At the DFT-PBEsol level, the point defect $\mathrm{O_{i}}^{0}$ in LaAu$_2$Ge$_2$ [P4/nmm] (40-atom cell, from the pure elements) shows a defect formation energy of -2.04 eV. According to hybrid DFT (HSE06), the (001) surface of ScPdIn2 [Cmcm] (14.5 Å film) (remark: doubtful: it includes the strain energy of another functional's geometry) has a surface energy of 1.32 J/m2. In the lab, undoped WO3 (P21/c) shows a band gap of 2.6 eV (bulk). According to DFT (LDA), the point defect $\mathrm{V_{O}}^{0}$ (next to 1 W) in tungsten(VI) oxide [P6$_3$/mcm] (24-atom cell) has a computed widest gap near the Fermi level of 1.004 eV and a computed gap between filled and empty levels of 0.000 eV. At the HISS+SOC level, the (100) surface of PtPb2 [I4/mcm] (7.0 Å film) shows a computed band gap of 0.00 eV. According to WC, titanite-type CaGe2O5 [C2/c] has a computed widest gap near the Fermi level of 2.648 eV and a computed gap between filled and empty levels of 2.648 eV. According to r2SCANh, Ge substituting for Ga in NaGaTe2 [I-42d] (1 in 8) has a computed widest gap near the Fermi level of 0.819 eV, a computed gap between filled and empty levels of 0.649 eV, a net spin moment of the cell of 1 μB and a largest spin moment on one atom of 0.125 μB. At the hybrid DFT (HSE06) level, the point defect $\mathrm{Cd_{Pb}}^{0}$ (site 2 of 2) in Pb$_3$Cd$_2$S$_5$ [C2/m] (30-atom cell, from the pure elements) (remark: doubtful: it includes the strain energy of another functional's geometry) shows a defect formation energy of -0.07 eV. According to hybrid DFT (HSE06), CaCo$_2$Si$_2$ (100) [I4/mmm] (7.7 Å film) (remark: doubtful: it includes the strain energy of another functional's geometry) has a surface energy of 2.04 J/m2. According to hybrid DFT (HSE06), Zr$_2$CoGa$_3$ (10$\bar{1}$0) [P6$_3$/mmc] (4.5 Å film) has a density of states within about 0.2 eV of the Fermi level of 0.526 states/eV per atom and a largest spin moment on one atom of 1.843 μB. According to TM, Sc$_3$PTe [P2$_1$/m] has a density of states within about 0.2 eV of the Fermi level of 0.839 states/eV per atom. At the DFT (r2SCAN) level, CsCuF$_3$ (100) [I4/mcm] (12.9 Å film) shows a surface energy of 0.29 J/m2. At the DFT-PBEsol level, AuSb [Pnma] shows a density of states within about 0.4 eV of the Fermi level of 0.369 states/eV per atom.